DFT results

r2SCAN+rVV10 gives a free-standing (111) film of 5 cation layers cut from polar orthorhombic (Pca21) Hf0.5Zr0.5O2 (polar axis c, Hf and Zr in alternate planes, with 1 × (O replaced by 2 Cl) on each face per 45 Å² cell) (remark: not checked against measurements; it may have no barrier to the lower form; only metastable; the k-mesh can miss a band edge) a depth of the bulk conduction band minimum below the vacuum level of the positive polar face of 2.25 eV and an Eea relative to the bulk conduction-band edge (negatively polarised face) of 4.45 eV.
PBE0-D3(BJ)//ωB97X-D3(BJ) predicts that the reactant complex of the gas-phase reaction CH3C(O)OH + SiF(OSiH3)3 → HF + Si(OSiH3)3(OC(O)(CH3)) (singlet; second reactant: a molecular model of a fluoride; surface modeled: silica) (remark: not checked against measurements) has a 298 K enthalpy referenced to the isolated reactants of -35.4 kJ mol⁻¹.
r2SCAN+rVV10//rev-vdW-DF2 gives CH3CHOH(ads) → CH3CHO(ads) + H(ads) on the Cu(111) surface (remark: not checked against measurements) an energy change of the surface reaction, each species adsorbed on its own of -0.34 eV.
r²SCAN predicts that Li_{i} migration in hexagonal tungsten monocarbide (WC) [P-6m2] has a QTAIM (Bader) net atomic charge of Li at the saddle point of 0.73 e, a magnetic moment of Li at the transition state of 0.0 μ_B, a relaxation volume ΔV_rel at the transition state of 7.7 Å³, a d_min(Li-C) at the TS of 1.77 angstrom and a d_min(Li-W) at the TS of 2.20 angstrom.